Compound; Case; Method; Remark; Gibbs energy of the product complex relative to the separated reactants (25 °C) [kJ/mol]
Ge-Si bond oxidation in an aqueous medium with H2O2 as the oxidizing agent (SiGe represented by a Ge(SiH3)(OH)2-SiH3 cluster); 1 further explicit water, etchant at 1 mol/L, multistep oxidation; r²SCAN-D4/SMD//B3LYP-D4; this method missed its lab check; -437.9